Simulation summary

## orthorhombic ZnAgRbS2 in Cmme, orthorhombic, neutral zinc vacancy (VZn), 40-atom cell
DFT-r2SCAN results
mean radial shift ⟨Δr⟩ of the defect's first neighbours (negative if inward): 0.263 angstrom
maximum host-atom displacement Δr_max: 0.274 angstrom